Q: What does r²SCAN+rVV10 give for amorphous In2O3-SiO2-ZnO (29.4 mol% SiO2 and 23.5 mol% ZnO, balance In2O3) (remark: a learned potential made the glass)?
A: The mass density (ρ) is 5.886 g cm⁻³, the Young's modulus E is 100.248 GPa, the ⟨CN_cation⟩ is 5.154, the average bond distance is 2.055 Å and the formation energy is -2.035 eV atom⁻¹.